Relaxed structures from a DFT study of Si on As's site at the Ga core of the perfect 60° dislocation in GaAs (F-43m)

They can include metastable forms and reference structures, such as a clean host or a free molecule. Learned potentials proposed many of the starting structures, and made any amorphous part.

The defect in the dipole's cell (As287Ga288Si, charge -1), relaxed in r2SCAN:
576
Lattice="18.9511 -19.7375 -0.8986 22.6495 19.7375 0.508 0 0 16.0337" pbc="T T T"
As 24.823 -0.434 -0.234
As 23.017 -3.709 0.01
Ga 18.338 -2.88 -0.003
Ga 25.324 -2.87 0.009
Ga 23.181 -6.172 0.14
As 16.102 -3.753 0.086
As 20.642 -16.86 0.211
Ga 23.021 -16.026 0.208
As 23.188 -13.558 0.237
As 25.608 -10.274 0.23
Ga 20.926 -9.453 0.223
As 20.874 -6.992 0.163
As 27.962 -6.917 0.203
Ga 16.268 -6.194 0.224
As 30.348 -3.428 0.177
Ga 16.116 -16.041 0.269
As 16.274 -13.584 0.328
Ga 25.552 -12.765 0.251
Ga 18.576 -12.743 0.267
As 18.623 -10.287 0.268
Ga 27.954 -9.435 0.268
Ga 30.306 -5.981 0.266
Ga 14.069 -9.48 0.388
As 14.013 -7.057 0.392
Ga 11.645 -3.017 0.418
As 11.138 -0.642 0.386
As 11.786 -10.288 0.514
Ga 32.909 -2.735 0.483
Ga 9.475 -6.369 0.623
As 7.161 -7.048 0.727
As 9.471 -3.986 0.746
As 40.427 -0.435 0.665
Ga 35.932 0.431 0.687
As 33.53 -0.318 0.753
As 36.459 2.864 0.837
Ga 5.168 -2.855 0.877
Ga 32.137 3.981 1.011
Ga 34.445 7.043 0.962
As 5.708 -0.438 1.075
Ga 8.133 0.331 1.069
Ga 1.194 0.44 1.051
As 8.821 2.744 1.139
As 32.129 6.369 1.067
As 29.895 3.135 1.152
As 11.315 6.004 1.249
Ga 27.564 7.075 1.24
Ga 29.814 10.282 1.165
Ga 11.357 3.452 1.264
Ga 13.652 6.927 1.325
As 13.658 9.447 1.273
As 27.522 9.497 1.258
Ga 25.33 13.592 1.341
Ga 25.452 3.739 1.406
As 18.406 6.151 1.407
As 25.315 6.186 1.352
Ga 20.712 6.982 1.402
As 20.67 9.443 1.376
Ga 16.005 10.271 1.352
Ga 22.974 10.281 1.351
As 23.028 12.738 1.381
As 16.068 12.754 1.358
Ga 18.426 13.559 1.4
As 25.502 16.043 1.421
As 14.446 -0.543 1.544
As 16.253 2.835 1.461
As 23.214 2.86 1.502
Ga 18.556 3.686 1.489
As 18.625 16.022 1.46
Ga 20.995 16.865 1.469
As 21.367 -0.44 1.747
Ga 16.676 0.386 1.666
Ga 23.624 0.42 1.728
As 28.28 -0.355 1.756
As 19.521 -3.716 2.024
Ga 21.797 -2.882 1.984
Ga 30.288 0.905 1.992
As 26.609 -3.654 2.059
Ga 14.933 -2.929 2.072
Ga 28.958 -2.767 2.107
Ga 19.533 -16.025 2.225
Ga 22.037 -12.734 2.242
As 22.093 -10.268 2.229
Ga 24.423 -9.452 2.224
As 17.421 -7.014 2.228
As 24.391 -6.976 2.16
Ga 19.699 -6.171 2.159
Ga 26.719 -6.134 2.182
As 17.198 -16.884 2.261
As 19.708 -13.565 2.264
Ga 15.179 -12.733 2.347
As 29.119 -10.316 2.292
Ga 17.482 -9.461 2.277
As 31.479 -6.883 2.304
As 15.199 -10.296 2.377
Ga 12.871 -6.264 2.413
As 12.75 -3.85 2.401
Ga 10.64 -9.52 2.541
Ga 33.859 -6.12 2.455
As 34.021 -3.638 2.508
As 10.614 -7.121 2.6
Ga 36.457 -2.862 2.572
As 36.977 -0.431 2.693
Ga 39.354 0.417 2.682
Ga 6.073 -6.205 2.755
Ga 8.461 -3.094 2.793
Ga 32.574 0.724 2.77
As 6.158 -3.773 2.856
Ga 35.46 3.783 2.861
As 35.538 6.209 2.945
As 2.271 -0.414 3.049
As 33.167 3.085 2.982
As 9.049 -0.727 3.096
Ga 4.648 0.437 3.078
As 5.203 2.865 3.108
Ga 7.651 3.621 3.138
Ga 30.994 7.122 3.093
As 30.963 9.523 3.149
Ga 28.76 3.912 3.174
As 7.759 6.113 3.162
As 28.715 6.32 3.232
Ga 10.139 6.893 3.232
As 12.668 2.706 3.307
As 24.113 9.455 3.348
Ga 12.489 10.325 3.256
Ga 26.393 10.31 3.277
As 26.425 12.745 3.328
Ga 13.146 0.235 3.426
As 26.599 2.915 3.421
Ga 14.989 3.637 3.422
As 14.879 6.123 3.353
As 21.883 6.159 3.411
Ga 17.209 6.965 3.398
Ga 24.163 7.005 3.36
As 17.182 9.44 3.364
Ga 19.511 10.263 3.382
As 19.574 12.728 3.4
Ga 21.902 13.565 3.397
Ga 24.432 16.89 3.442
As 19.767 2.857 3.518
Ga 22.042 3.703 3.49
As 22.099 16.023 3.462
As 17.9 -0.446 3.718
Ga 20.16 0.41 3.71
Ga 27.057 0.499 3.713
As 24.832 -0.43 3.774
As 23.019 -3.707 4.018
Ga 18.337 -2.88 4.006
Ga 25.327 -2.868 4.019
Ga 23.183 -6.171 4.148
As 16.101 -3.754 4.095
As 20.643 -16.86 4.221
Ga 23.022 -16.026 4.217
As 23.189 -13.558 4.245
As 25.608 -10.273 4.238
Ga 20.927 -9.453 4.231
As 20.875 -6.991 4.171
As 27.961 -6.918 4.213
Ga 16.268 -6.195 4.232
As 30.34 -3.432 4.192
Ga 16.118 -16.04 4.28
As 16.273 -13.583 4.338
Ga 25.553 -12.765 4.26
Ga 18.577 -12.743 4.276
As 18.623 -10.286 4.276
Ga 27.954 -9.436 4.277
Ga 30.305 -5.986 4.278
Ga 14.069 -9.481 4.396
As 14.012 -7.058 4.4
Ga 11.645 -3.016 4.427
As 11.139 -0.641 4.395
As 11.785 -10.289 4.522
Ga 32.884 -2.735 4.504
Ga 9.475 -6.368 4.632
As 7.161 -7.044 4.736
As 40.429 -0.437 4.677
As 33.492 -0.311 4.743
Ga 35.909 0.442 4.705
As 9.471 -3.985 4.755
As 36.456 2.868 4.849
Ga 5.169 -2.855 4.887
Ga 32.14 3.97 5.018
Ga 34.444 7.041 4.972
As 5.709 -0.439 5.084
Ga 8.134 0.331 5.078
Ga 1.197 0.441 5.06
As 8.821 2.744 5.147
As 32.13 6.361 5.071
As 29.901 3.118 5.158
Ga 27.558 7.086 5.249
Ga 29.812 10.287 5.175
Ga 11.357 3.452 5.273
As 11.315 6.004 5.258
Ga 13.652 6.926 5.334
As 13.658 9.447 5.282
As 27.519 9.504 5.267
Ga 25.447 3.74 5.42
As 18.407 6.15 5.416
As 25.313 6.187 5.361
Ga 20.714 6.981 5.412
As 20.671 9.442 5.386
Ga 16.004 10.272 5.358
Ga 22.975 10.28 5.361
As 23.029 12.737 5.391
As 16.066 12.759 5.365
Ga 18.427 13.557 5.407
Ga 25.332 13.59 5.351
As 25.504 16.042 5.431
As 16.253 2.835 5.469
As 23.21 2.86 5.51
Ga 18.557 3.685 5.499
As 18.625 16.02 5.47
Ga 20.998 16.863 5.477
As 14.446 -0.543 5.553
Ga 16.676 0.386 5.675
Ga 23.624 0.42 5.735
As 21.366 -0.441 5.754
As 28.278 -0.356 5.774
As 19.521 -3.716 6.032
Ga 21.797 -2.882 5.992
As 26.608 -3.654 6.069
Ga 14.933 -2.929 6.081
Ga 28.958 -2.769 6.13
Ga 30.271 0.91 6.079
Ga 19.531 -16.025 6.233
As 22.093 -10.268 6.238
Ga 24.423 -9.452 6.233
As 17.421 -7.014 6.237
As 24.391 -6.976 6.169
Ga 19.699 -6.171 6.167
Ga 26.719 -6.134 6.193
As 17.196 -16.885 6.272
As 19.707 -13.565 6.273
Ga 22.037 -12.735 6.25
As 29.119 -10.316 6.301
Ga 17.482 -9.461 6.286
As 31.478 -6.884 6.315
Ga 15.178 -12.733 6.358
As 15.199 -10.296 6.385
Ga 12.871 -6.264 6.422
As 12.75 -3.851 6.41
Ga 10.64 -9.521 6.55
Ga 33.858 -6.118 6.464
As 34.017 -3.635 6.517
As 10.614 -7.122 6.608
Ga 36.454 -2.861 6.581
As 36.964 -0.429 6.7
Ga 39.346 0.417 6.689
Ga 6.074 -6.205 6.766
Ga 8.461 -3.094 6.802
Ga 32.575 0.728 6.799
As 6.159 -3.774 6.866
Ga 35.46 3.784 6.879
As 33.167 3.089 6.993
As 35.537 6.209 6.956
As 9.049 -0.727 7.105
As 2.271 -0.414 7.058
Ga 4.648 0.437 7.087
As 5.203 2.865 7.117
Ga 7.651 3.621 7.147
Ga 30.994 7.122 7.097
Ga 28.758 3.919 7.174
As 7.759 6.113 7.17
As 28.712 6.324 7.233
Ga 10.139 6.893 7.241
As 30.963 9.523 7.155
As 12.668 2.706 7.315
Ga 12.489 10.324 7.266
Ga 26.394 10.308 7.291
As 26.425 12.744 7.339
Ga 13.146 0.235 7.435
As 26.599 2.913 7.428
Ga 14.989 3.637 7.43
As 14.879 6.123 7.362
As 21.884 6.159 7.421
Ga 17.208 6.966 7.406
Ga 24.164 7.006 7.371
As 17.181 9.442 7.371
As 24.114 9.456 7.358
Ga 19.51 10.264 7.39
As 19.573 12.729 7.409
Ga 21.901 13.565 7.405
As 19.768 2.857 7.528
Ga 22.043 3.702 7.501
As 22.098 16.022 7.472
Ga 24.431 16.89 7.45
As 17.901 -0.445 7.726
Ga 20.162 0.41 7.719
Ga 27.048 0.493 7.73
As 24.824 -0.432 7.782
As 23.017 -3.708 8.026
Ga 18.337 -2.88 8.014
Ga 25.325 -2.87 8.03
As 16.101 -3.754 8.103
As 20.641 -16.861 8.23
Ga 23.02 -16.027 8.225
As 25.607 -10.274 8.247
Ga 20.926 -9.454 8.24
As 20.874 -6.992 8.179
As 27.961 -6.918 8.222
Ga 16.268 -6.195 8.241
Ga 23.181 -6.172 8.157
As 30.344 -3.43 8.205
Ga 16.113 -16.043 8.291
As 16.272 -13.585 8.347
As 23.187 -13.559 8.254
Ga 25.552 -12.765 8.269
Ga 18.575 -12.744 8.285
As 18.622 -10.287 8.285
Ga 27.954 -9.436 8.287
Ga 30.304 -5.983 8.289
Ga 14.069 -9.481 8.405
As 14.012 -7.058 8.408
Ga 11.645 -3.017 8.435
As 11.139 -0.642 8.404
As 11.785 -10.289 8.531
Ga 32.9 -2.729 8.525
Ga 9.475 -6.369 8.64
As 7.162 -7.048 8.745
As 40.421 -0.435 8.686
Ga 35.906 0.432 8.727
As 9.471 -3.986 8.764
As 33.493 -0.308 8.761
Ga 5.169 -2.855 8.895
As 36.454 2.863 8.863
Ga 32.131 3.98 9.028
Ga 34.443 7.04 8.984
As 5.709 -0.439 9.093
Ga 8.134 0.331 9.087
Ga 1.191 0.44 9.067
As 32.127 6.368 9.077
As 8.821 2.744 9.156
As 29.891 3.13 9.154
Ga 29.815 10.281 9.184
Ga 11.357 3.452 9.281
As 11.315 6.004 9.266
Ga 13.652 6.927 9.342
Ga 27.565 7.074 9.263
As 13.658 9.447 9.291
As 27.523 9.496 9.278
Ga 25.452 3.74 9.43
As 18.406 6.151 9.424
As 25.316 6.186 9.371
Ga 20.713 6.982 9.42
As 20.67 9.443 9.394
Ga 16.004 10.274 9.365
Ga 22.974 10.281 9.37
As 23.028 12.738 9.399
As 16.065 12.759 9.373
Ga 18.424 13.561 9.415
Ga 25.331 13.591 9.36
As 25.503 16.042 9.439
As 16.253 2.835 9.478
As 23.215 2.86 9.52
Ga 18.557 3.686 9.507
As 18.62 16.023 9.481
Ga 20.992 16.865 9.485
As 14.446 -0.543 9.561
Ga 16.676 0.386 9.683
Ga 23.626 0.419 9.748
As 21.367 -0.44 9.765
As 28.282 -0.356 9.776
As 19.521 -3.717 10.04
Ga 21.797 -2.882 10.001
Ga 30.291 0.908 10.028
As 26.606 -3.655 10.076
Ga 14.933 -2.929 10.089
Ga 28.957 -2.772 10.143
Ga 19.525 -16.027 10.242
As 22.091 -10.27 10.246
Ga 24.422 -9.453 10.241
As 17.421 -7.014 10.245
As 24.389 -6.977 10.177
Ga 19.699 -6.172 10.176
Ga 26.717 -6.134 10.202
As 17.192 -16.889 10.282
As 19.706 -13.567 10.281
Ga 22.035 -12.736 10.259
As 29.119 -10.316 10.31
Ga 17.482 -9.462 10.295
As 31.478 -6.883 10.324
Ga 15.176 -12.734 10.367
As 15.198 -10.297 10.394
Ga 12.871 -6.264 10.431
As 12.751 -3.851 10.418
Ga 33.858 -6.109 10.471
As 34.008 -3.635 10.545
Ga 10.64 -9.522 10.559
As 10.614 -7.123 10.617
Ga 36.441 -2.851 10.588
As 36.955 -0.423 10.731
Ga 39.33 0.413 10.698
Ga 6.074 -6.206 10.773
Ga 8.461 -3.094 10.81
Ga 32.55 0.704 10.84
As 6.158 -3.775 10.874
Ga 35.45 3.776 10.895
As 33.159 3.079 10.986
As 35.537 6.204 10.964
As 9.049 -0.727 11.114
As 2.269 -0.414 11.064
Ga 4.646 0.437 11.094
As 5.202 2.864 11.125
Ga 30.997 7.115 11.112
Ga 7.65 3.621 11.155
Ga 28.773 3.896 11.198
As 7.759 6.113 11.178
As 28.72 6.307 11.25
Ga 10.138 6.893 11.249
As 30.965 9.517 11.166
As 12.668 2.706 11.324
Ga 12.488 10.328 11.274
Ga 26.394 10.308 11.297
As 26.425 12.744 11.347
Ga 13.146 0.235 11.443
As 26.603 2.913 11.439
Ga 14.989 3.638 11.439
As 14.879 6.124 11.371
As 21.884 6.159 11.429
Ga 17.208 6.968 11.414
Ga 24.164 7.006 11.379
As 17.18 9.444 11.379
As 24.113 9.455 11.366
Ga 19.509 10.266 11.398
As 19.571 12.731 11.417
Ga 21.899 13.566 11.413
As 19.768 2.857 11.536
Ga 22.043 3.702 11.508
As 22.096 16.024 11.479
Ga 24.429 16.891 11.458
As 17.9 -0.446 11.735
Ga 20.161 0.41 11.727
Ga 27.064 0.495 11.736
As 24.835 -0.43 11.793
As 23.018 -3.708 12.035
Ga 18.337 -2.88 12.023
Ga 25.325 -2.869 12.037
As 16.101 -3.754 12.111
As 20.641 -16.861 12.237
Ga 23.019 -16.027 12.233
Ga 20.925 -9.454 12.248
As 20.874 -6.993 12.188
As 27.959 -6.922 12.229
Ga 16.268 -6.195 12.249
Ga 23.181 -6.171 12.165
As 30.347 -3.438 12.206
Ga 16.098 -16.048 12.297
As 23.187 -13.56 12.262
Ga 25.551 -12.766 12.277
Ga 18.573 -12.746 12.293
As 18.622 -10.288 12.293
As 25.606 -10.276 12.255
Ga 27.951 -9.437 12.294
Ga 30.297 -5.976 12.293
As 16.271 -13.59 12.355
Ga 14.068 -9.482 12.413
As 14.012 -7.059 12.417
Ga 11.645 -3.017 12.443
As 11.139 -0.642 12.412
As 11.784 -10.291 12.539
Ga 32.897 -2.633 12.531
Ga 9.475 -6.369 12.648
As 40.424 -0.436 12.69
Ga 35.779 0.409 12.731
As 7.162 -7.047 12.753
As 9.471 -3.986 12.772
Si 33.432 -0.286 12.774
Ga 5.168 -2.855 12.903
As 36.45 2.833 12.868
Ga 32.143 3.955 13.031
Ga 34.442 7.038 12.989
As 5.707 -0.439 13.1
Ga 8.133 0.331 13.095
Ga 1.191 0.439 13.074
As 32.13 6.349 13.09
As 8.821 2.744 13.164
As 29.914 3.079 13.175
Ga 29.814 10.282 13.192
Ga 11.356 3.453 13.289
As 11.315 6.004 13.274
Ga 27.564 7.077 13.267
As 13.658 9.448 13.299
As 27.522 9.498 13.285
Ga 25.452 3.739 13.438
As 18.406 6.152 13.432
As 25.316 6.186 13.378
Ga 13.651 6.928 13.351
Ga 20.713 6.983 13.428
As 20.67 9.444 13.402
Ga 16.004 10.277 13.374
Ga 22.974 10.282 13.377
As 23.027 12.739 13.407
As 16.064 12.761 13.38
Ga 18.423 13.564 13.424
Ga 25.33 13.591 13.367
As 25.502 16.042 13.447
As 16.253 2.835 13.486
As 23.214 2.86 13.528
Ga 18.557 3.686 13.515
As 18.618 16.025 13.485
Ga 20.99 16.865 13.493
As 14.446 -0.543 13.57
Ga 16.676 0.386 13.691
As 21.366 -0.441 13.771
As 28.294 -0.355 13.788
Ga 23.624 0.419 13.751
As 19.521 -3.717 14.049
Ga 21.797 -2.882 14.009
As 26.606 -3.656 14.085
Ga 14.933 -2.929 14.098
Ga 28.955 -2.772 14.127
Ga 19.527 -16.027 14.249
Ga 24.422 -9.453 14.249
As 24.389 -6.978 14.185
Ga 19.699 -6.172 14.184
Ga 26.717 -6.135 14.208
Ga 30.293 0.897 14.202
As 17.195 -16.887 14.285
As 19.707 -13.567 14.289
Ga 22.035 -12.736 14.267
As 22.092 -10.27 14.254
As 29.119 -10.316 14.317
Ga 17.482 -9.461 14.302
As 17.421 -7.014 14.254
As 31.48 -6.881 14.328
Ga 15.177 -12.733 14.372
As 15.199 -10.297 14.402
Ga 12.871 -6.264 14.439
As 12.751 -3.851 14.426
Ga 33.862 -6.115 14.485
As 34.023 -3.644 14.517
Ga 10.639 -9.521 14.566
As 10.614 -7.122 14.625
Ga 36.449 -2.854 14.6
As 36.971 -0.423 14.693
Ga 39.341 0.413 14.703
Ga 6.073 -6.206 14.781
Ga 8.46 -3.094 14.818
Ga 32.626 0.715 14.806
As 6.158 -3.774 14.882
Ga 35.456 3.779 14.881
As 33.164 3.088 15.02
As 35.538 6.206 14.972
As 9.048 -0.727 15.121
As 2.268 -0.413 15.073
Ga 4.645 0.437 15.102
As 5.202 2.865 15.133
Ga 30.997 7.115 15.114
Ga 7.65 3.621 15.163
Ga 28.773 3.903 15.178
As 7.759 6.113 15.187
As 30.965 9.518 15.173
As 12.668 2.707 15.332
As 28.717 6.312 15.252
Ga 10.138 6.893 15.258
Ga 12.489 10.329 15.282
Ga 26.394 10.308 15.305
As 26.606 2.91 15.444
Ga 14.988 3.638 15.447
As 14.879 6.124 15.378
As 21.884 6.159 15.437
Ga 17.207 6.968 15.422
Ga 24.164 7.006 15.385
As 17.18 9.444 15.387
As 24.113 9.456 15.373
Ga 19.509 10.266 15.406
As 19.571 12.731 15.424
As 26.425 12.744 15.354
Ga 21.899 13.567 15.421
Ga 13.146 0.236 15.451
As 19.768 2.857 15.544
Ga 22.043 3.702 15.516
As 22.096 16.024 15.486
Ga 24.429 16.891 15.466
As 17.901 -0.445 15.743
Ga 20.162 0.41 15.735
Ga 27.048 0.486 15.729
